DFT results

Within DFT-r2SCAN, the (001) surface of orthorhombic Li2InAl (Pmma, orthorhombic) is found to have a surface energy of 0.73 J/m^2.
Within DFT-r2SCAN, the (001) surface of MgGa2SiAs4 (I-42m) is found to have a surface energy of 0.86 J/m^2.
The (100) surface of Dy8CP6 (Fm-3m) was studied in DFT-r2SCAN, where its surface energy equals 0.84 J/m^2.
The (20-1) surface of Ba2Te7O16 (C2) was studied in DFT-r2SCAN, where its surface energy equals 0.44 J/m^2.
Within DFT-r2SCAN, the (11-20) surface of rhombohedral GaAlN2 (R3m, rhombohedral) is found to have a surface energy of 2.26 J/m^2.
Within DFT-r2SCAN, the (211) surface of cubic Ag3Ge2Si3P6 (I-43m, cubic) (remark: may be polar) is found to have a surface energy of 1.03 J/m^2.
Within DFT-r2SCAN, the (12-1) surface of NdLuSc2O6 (P21/m) is found to have a surface energy of 1.42 J/m^2.
The (01-15) surface of rhombohedral VCr2MnAl (R3m, rhombohedral) was studied in DFT-r2SCAN (remark: may be polar), where its surface energy equals 2.35 J/m^2.